Calculations on Li3SeCl (R3m, #160) with r2SCAN+rVV10 yield an E_form of -1.65 eV per atom.
With DFT-r2SCAN, we obtain for KBiO3 (Cmcm) a calculated bandgap of 1.02 eV. When KBiO3 (phase not stated) is measured, the band gap is 2.04 eV.
With DFT-r2SCAN, we obtain for strontium monouranate (R-3m, #166) a calculated energy of the absorption threshold above the fundamental gap of 0.32 eV.
With HSE06 with spin-orbit coupling, we obtain for BiGeI (R-3m, #166) a HSE06+SOC band gap of 0.00 eV and a HSE06 topologically non-trivial gap of 0.00 eV.
With DFT-r2SCAN, we obtain for RuBaBH (P4/nmm, #129) a density of 5.64 g/cm³, a formation energy ΔEcp relative to the most competing phases of 36 meV/atom, an E_coh of 4.65 eV per atom and a DOS(EF) of 0.28 per eV per atom.
Calculations on Ca3NH3 (Pm-3m, #221) with DFT-HSE06 yield a calculated bandgap of 2.13 eV.
Calculations on CaSb2Se2S2 (R-3m, #166) with r2SCAN+rVV10 yield a largest principal effective mass of holes of 0.50 m₀, a splitting between the top two valence bands at the VBM of 1.69 eV, a smallest splitting between the lowest and next conduction bands near the conduction band minimum of 0.28 eV, a closest approach in energy of the top valence band to the next lower band around the VBM of 1.05 eV and a maximum electron or hole effective mass over all directions of 0.75 m₀.
With PBEsol, from the optical spectrum, we obtain for iridium palladium platinum hydride (Ir3Pd3Pt4H2) (Pmm2, #25) (wavelength: 633, thickness: 10) a Drude plasma frequency of 5.58 eV.
Calculations on calcium cadmium arsenide (CaCd2As2) (P-3m1, #164) with r2SCAN+rVV10 yield a larger of the average electron and hole effective masses of 0.38 m₀.
Calculations on HfOBr (P4/nmm, #129) with r2SCAN+rVV10 yield a mean atomic volume of 18.3 Å3/atom.
With r2SCAN with independent particles and G0W0's gap, at long wavelengths, we obtain for calcium tin hydride (Ca3SnH2) (Cmcm, #63) a static birefringence Δn (IPA) of 0.210 and a long-wavelength refractive index (IPA) of 3.20.
Calculations on Heusler LiAg2In (Fm-3m) with anisotropic Eliashberg theory in PBEsol yield a superconducting transition temperature from anisotropic Eliashberg theory of 0.1 K.
Calculations on CuAlGeTe4 (I-4) with r2SCAN+rVV10 yield a density of 5.49 g/cm³, a formation energy ΔEcp relative to the most competing phases of -3 meV/atom and an E_coh of 3.39 eV per atom.
Calculations on Ba4Sn3 intermetallic (I-43d, #220) with r2SCAN+rVV10 yield a net magnetic moment μ of 0.00 μB/atom.
Calculations on thallium tantalum selenide (Tl4Ta2Se11) (P-1, #2) with r2SCAN+rVV10 yield a net magnetic moment μ of 0.00 μB/atom.
Calculations on Cd3NaSbO6 (R-3c, #167) with DFT-r2SCAN yield a density of 6.54 g/cm³, a formation energy ΔEcp relative to the most competing phases of 81 meV/atom and an E_coh of 3.59 eV per atom.
Calculations on MgGa2 intermetallic (P-62m, #189) with DFT-r2SCAN yield a frequency of the lowest Γ-point optical mode of 73 1/cm and a highest zone-centre vibrational wavenumber excluding the longitudinal-optical (LO) shift of 218 1/cm.
Calculations on YNiAl2 intermetallic (Cmcm, #63) with DFT-r2SCAN yield a mean absorption cross section per unit volume of a small sphere in water at wavelengths from 700 to 1350 nm of 4.9 μm² per μm³ and a mean absorption cross section per unit volume of a small sphere in water at wavelengths from 400 to 700 nm of 18.1 μm² per μm³.
Calculations on rubidium sodium bismuth fluoride (Rb2NaBiF6) (P2_1/c, #14) with DFT-r2SCAN yield a high-frequency dielectric constant of 2.25, a frequency of the lowest Γ-point optical mode of 36 1/cm, a highest Γ-point phonon frequency including LO–TO splitting of 461 1/cm and an average frequency of the IR-active modes of 87 1/cm.
Calculations on CuPt-ordered GaAs0.5P0.5 with r2SCAN with spin-orbit coupling yield a ΔSO (r2SCAN+SOC) of 0.233 eV, a spin splitting at the top of the valence band with the r2SCAN meta-GGA of 0.000 meV, a r2SCAN-calculated Rashba SOC parameter α of the VB edge of 0.01 eV Å, a CBM spin splitting (r2SCAN) of 0.000 meV and a r²SCAN conduction-band-edge Rashba constant of 0.06 eV Å.
Calculations on Ag2SrGeSe4 (I222, #23) with DFT-r2SCAN yield a net magnetic moment μ of 0.00 μB/atom.
With linear response in PBEsol, we obtain for calcium platinum phosphide (CaPtP) (P6_3/mmc, #194) a total EPC strength of 0.62.
Calculations on DySI (Pmmn, #59) with r2SCAN+D4 (remark: 4f moments left out) yield a net magnetic moment μ of 0.00 μB/atom.
Calculations on potassium trichloride (Pnma, #62) with r2SCAN+rVV10 yield a net magnetic moment μ of 0.00 μB/atom.
Calculations on sodium chromium tin selenide (NaCrSn2Se6) (P-31m, #162) with r2SCAN+rVV10 yield an E_form of -0.71 eV per atom.
Calculations on CdSrSiS4 (Ama2, #40) with DFT-r2SCAN yield an E_form of -1.33 eV per atom.
With DFT-PBEsol, we obtain for delta-Al3Ni2 (P-3m1, #164) a resistivity of a square wire of width 8 nm at room temperature of 17.6 micro-ohm cm and an electron–phonon resistivity ρe-ph at room temperature times mass density of 25.4 μΩ cm g/cm³.
Calculations on barium palladium titanium oxide (Ba2PdTiO6) (Fm-3m, #225) with a calculation of effective masses (r2SCAN on HSE06's structure, without spin-orbit coupling) yield a lowest hole effective mass in any crystal direction of 3.719 m₀, a largest principal effective mass of holes of 3.719 m₀ and a splitting between the top two valence bands at the VBM of 0.00 eV.
With DFT-r2SCAN, we obtain for K2HfP2 (Ibam) an electronic contribution to the dielectric constant from r2SCAN of 5.29.
Calculations on Sb3AsO6 (P21) with DFT-HSE06 yield a calculated bandgap of 3.21 eV.
Calculations on hafnium mercury nitride (Hf3HgN) (Pm-3m, #221) with DFT-r2SCAN yield a density of 14.41 g/cm³, a formation energy ΔEcp relative to the most competing phases of 128 meV/atom, an E_coh of 5.67 eV per atom and a DOS(EF) of 0.59 per eV per atom.
With DFT-HSE06, we obtain for ordered Rb0.5K0.5Se (P-62m, #189) a calculated bandgap of 1.85 eV.